| formula | symmetry | case | functional | remark | result |
|---|---|---|---|---|---|
| dissociation of adsorbed H2 into 2 adsorbed H atoms on Mo(321) at a C precoverage of 7.2 nm⁻² | - | 1.11 nm² cell | RPBE//rev-vdW-DF2 | the surface itself rearranges | activation energy from the adsorbed reactant 0.07 eV; reverse reaction barrier with respect to separately adsorbed products 0.82 eV; ETS relative to the gas-phase reactant -0.18 eV |
| the gas-phase dissociation SnBr → Sn + Br | - | - | PBE0-D3(BJ)//ωB97X-D3(BJ) | not checked against measurements; an atom's spin-orbit lowering may be too small | energy required to break the bond at T = 0 K 3.40 eV |
| monoclinic (P21/c) Hf0.5Zr0.5O2 | - | clamped to the polar phase's (111) plane at +1% biaxial strain, in its own lowest orientation, one quasi-random Hf16Zr16O64 cell | DFT-PBEsol | not checked against measurements | smallest of the three pseudocubic lattice parameters 4.921 Å; intermediate pseudocubic lattice parameter 5.076 Å; largest of the three pseudocubic cell lengths 5.296 Å |
| SiH3Cl adsorbed on Ir(111) | - | - | rev-vdW-DF2 | some starts fell apart, so it may be short-lived | nearest surface Ir distance from adsorbate Cl 2.61 Å; longest silicon-hydrogen bond length in the adsorbate 1.49 Å; Si-Cl bond length of the adsorbed species 2.12 Å |
| (111)-oriented Cu2O with a clean surface | - | reaction Cu(tfac)* + H* (on O) → Cu vacancy holding 1 H + Cu(tfac)(g) (tfac = trifluoroacetylacetonate) at a top Cu atom (originally bonded to 1 O), 1.24 nm² cell | HSE06-D3(BJ)//r²SCAN+rVV10 | not checked against measurements; its electronic state is in doubt | energy to desorb the etch product 3.99 eV |
| amorphous mixed oxide of indium, gallium and zinc in the atomic proportions 1:3:6 | - | O atom (bonded to 1 In and 2 Zn; 2.67 Å from the defect) at an O vacancy (charge +2; the missing O was bonded to 1 In, 2 Ga and 1 Zn; nearest metals Zn at 2.3 Å, In at 2.6 Å, Ga at 2.8 Å, Ga at 2.9 Å and Ga at 3.1 Å) | LAK on r²SCAN geometries | such values missed their lab check; a learned potential made the glass | electric quadrupole coupling constant C_Q of the O-17 nucleus 5.64 MHz |
| the reaction N2* → 2 N* on W(110) | - | - | harmonic transition-state theory on RPBE//rev-vdW-DF2 | - | 200 °C forward rate constant, log10(k/s⁻¹) 9.8; 300 °C forward rate constant, log10(k/s⁻¹) 10.4; 400 °C forward rate constant, log10(k/s⁻¹) 10.9; log10 of the reverse rate constant in s⁻¹ at 300 °C, per site at unit coverages -8.3; log10 of the reaction probability per incident gas molecule at 300 °C 0.0 |
| F at the Rh(111)/β-Si3N4(0001) coincidence interface | - | one solute atom per 1.56 nm², matched at 25:3 surface cells, rotated by 30°, Si3N4 strained by 2% and 2% | RPBE | the same calculation in r2SCAN missed its lab check; an idealized interface, with no sites tried inside the Si3N4; includes a transfer of charge that parted faces wouldn't have | Rice-Wang embrittlement energy per solute atom, signed negative for embrittlers and positive for cohesion enhancers, solute ending up on the Si3N4 fracture surface -2.39 eV |
| gas-phase dissociation Ti(NHMe)4 → Ti(NHMe)3 + NHMe | - | - | B2GP-PLYP-D3(BJ)//ωB97X-D3(BJ) | not checked against measurements | energy required to break the bond at T = 0 K 3.65 eV |
| nickel-doped Hf0.5Zr0.5O2 in the polar Pca2_1 phase, Ni on 6.25% of cation sites with compensating V_O on 3.12% of O sites | - | stress-free, one quasi-random Hf15Zr15Ni2O62 cell, single domain, axis 1 the long one and 3 along the polarization as counted from fluorite | DFT-HSE06 | not checked against measurements | piezoelectric charge constant d33 -0.6 pm/V; piezoelectric charge constant d31 -2.5 pm/V; piezoelectric charge constant d32 -1.9 pm/V; piezoelectric charge constant d15 -1.7 pm/V; piezoelectric charge constant d24 7.5 pm/V; effective d33,f of a film clamped by its substrate, along c -1.88 pm/V |
| zinc-blende GeSi | - | P(i), ordered model, charge +1, no free-carrier scattering, 1e20 defects/cm³, 300 K, relaxation-time approximation | HSE06 (partly with r²SCAN force constants) + T-matrix and Boltzmann transport | the same calculation in r2SCAN missed its lab check on dopants that give free carriers; from a small supercell, whose images affect the defect strongly; the real, disordered material conducts heat much less well; rough, as an atom is too loosely held to be harmonic | cut-off frequency below which phonon modes account for 50% of the lattice heat conduction 1.7 THz; phonon mean free path at 50% cumulative thermal conductivity 850 nm |
| clean Ni(111) | - | removal of one surface atom as Ni(g), 0.62 nm² cell | RPBE//r²SCAN+rVV10 | not checked against measurements; an upper bound | E_rem, lowest value among the sites found, any ligands sourced from the surface 5.13 eV |
| β-Ga2O3 | - | Sb diffusing interstitially, path: the lowest for long-range travel along one line, charge +3 | DFT-HSE06 | not checked against measurements | diffusion barrier 0.83 eV |
| thermal ALD of Rh on Rh(111) from Rh(EtCp)(CO)2, then O2, then CH3OH | - | doses: 10 Pa for 2 s then 100 Pa for 10 s then 100 Pa for 10 s, with 5 s purges | a mean-field microkinetic model on r²SCAN+rVV10//rev-vdW-DF2 (worse than guessing on published processes) | this model missed its lab check; the model has no sink for the precursor's carbon, so any that stays limits growth; the slab's lower magnetic state isn't used; self-limited growth, with solid C favoured | net Rh atom uptake per ALD cycle at 200 °C 2.0 atoms/nm² |
| Al2Sc | Fd-3m | interstitial Cl | PBEsol + defect scattering theory | not checked against measurements | residual resistivity per atomic percent in the dilute limit 32.8 μΩ cm per at.% |
| Cl on O's site in amorphous Ga-Zn oxide (Ga:Zn = 1:2) | - | at an O site originally bonded to Ga at 1.89 Å, Zn at 1.96 Å, Zn at 2.01 Å, Zn at 2.02 Å, Fermi level at the conduction band minimum, against ½Cl2 and ½O2 | DFT-r2SCAN | a learned potential made the glass; not checked against measurements; one site in one model | formation energy in charge state +1 1.30 eV |